When KSc18Te21 (space group P-62m) is calculated with r2SCAN+rVV10, the crystallographic density Dx is 5.16 g/cm^3, the E_compound − E_competing phases is 31 meV atom⁻¹, the cohesive energy is 4.62 eV per atom and the DOS at the Fermi level is 0.41 per eV per atom.

We ran r2SCAN+U on CrO4Pb (space group I4_1/a) and found that its crystallographic density Dx is 6.40 g/cm^3 and its E_compound − E_competing phases is 9 meV atom⁻¹. Experimentally, CrO4Pb (monoclinic, P21/c) has a density of 6.12 g/cm³ (288 K).